Calculated properties

Within RPBE at r2SCAN's lattice, the Zn(Ga)–Be(i) pair in hexagonal GaN (charge +1, Cs symmetry) is found to have a mean separation of the defect's beryllium atom from 2 neighbouring nitrogen atoms of 1.659 Å.